At the GGA-PBE level, ordered Sc₀.₅In₀.₂₅Al₀.₂₅N in Cmmm (uniaxial strain ε = +1% along [100]) shows a lattice constant a of 6.392 Å, a length of lattice vector b of 8.962 Å, a unit cell dimension c of 3.141 Å, a density of 5.310 g/cm3, an average nearest-neighbor distance ⟨dNN⟩ of 2.187 Å and a minimum distance from In to its nearest neighbors of 2.313 Å.